First-principles data

With PBEsol+DMFT, we obtain for Sc substituting for Ga in D03 Fe3Ga [Fm-3m] (25% Sc) a largest lasting magnetic moment of any d shell in the paramagnetic regime of 2.380 Bohr magnetons and a maximum short-time (τ = 0) d-shell moment of 2.650 Bohr magnetons.

With r2SCAN, we obtain for a neutral ruthenium-site vacancy (site 2 of 2) in Al6Rh2CoRu3 [Cmmm] (calculated in a cell of 36 atoms) an avg. 1NN radial relaxation around the defect (+ outward, − inward) of -0.033 Å and a maximum change in position of a host atom of 0.037 Å.

Calculations on a film with its surfaces parallel to the (110) planes of Zn2Ni3La (slab thickness of about 12 Å, indexed in the ordered cell, Ni atoms nearest the surface replaced with Pt) with HSE06 yield a WF of 3.84 eV.

Calculations on a neutral indium-site vacancy (next to 4 As) in GaIn5P4As2 [P-4m2] (24-atom cell, μi = μi(pure element)) with PBEsol yield a defect formation enthalpy ΔHf of 3.23 eV.

With r2SCAN, we obtain for TiMn3Co4 [Im-3m] (remark: doubtful) a D(E) averaged from about 0.4 eV below to about 0.4 eV above EF of 0.534 states/eV per atom, a spin polarisation of the electronic states near the Fermi level of 48.50 %, a highest spin moment of any atom of 3.251 Bohr magnetons and an excess enthalpy over a mechanical mixture of Pm-3m TiCo and Pm-3m MnCo of -89.14 meV/atom.

With PBEsol, we obtain for a neutral gallium antisite on the arsenic site in GaNaAs [C2/m] (36-atom cell, μi = μi(pure element)) a defect formation enthalpy ΔHf of 1.78 eV.

Calculations on a (110)-oriented surface of CdDy [Pm-3m] (7.9 Å thick film) with MACE-MPA-0 (machine-learned potential) yield a surface energy of 0.83 J m⁻².

With DSH, we obtain for selenium incorporated on the sulfur sublattice in silver thioarsenate [I-42m] (1/32 substitution) a calculated largest gap near EF of 1.921 eV and a calculated E_LUMO − E_HOMO of 1.921 eV.

With HSE06, we obtain for Si substituting for As in FrK2As [Fm-3m] (1 in 8) a substitutional energy of 2.69 eV.

With PBEsol, we obtain for indium incorporated on the zinc sublattice in Zn2Au2LaBa [P-3m1] (1/8 substitution) a D(E) averaged from about 0.4 eV below to about 0.4 eV above EF of 0.711 states/eV per atom.

With r2SCAN, we obtain for Fe substituting for Ni (next to 4 In and 8 Ni) in Ni6InSb [P4/mmm] (1 in 24) a lattice constant a of 3.710 Å, a length of lattice vector c of 7.342 Å, a doped-site bond distance d_avg, averaged over the 12 nearest neighbours of 2.635 Å and a change in average atomic volume of 0.647 %.

Calculations on a film with its surfaces parallel to the (100) planes of FeCuSb (approximately 8 Å thick, with Au on the outermost Cu sites) with r2SCAN yield a WF of 4.64 eV.